OFR2 gives a neutral Si-on-V antisite in VNi2Si3 (P-4m2) (24-atom cell) a density of states within about 0.4 eV of the Fermi level of 0.494 states/eV per atom, a spin polarisation near the Fermi level of 25.97 %, a net spin moment of the cell of 2.054 μB and a largest spin moment on one atom of 1.063 μB. GGA-PBEsol gives the point defect P_C (site 2 of 4) in Ta3Nb4C7 (#166) (4.76% P doping) a density of states within about 0.4 eV of the Fermi level of 0.344 states/eV per atom.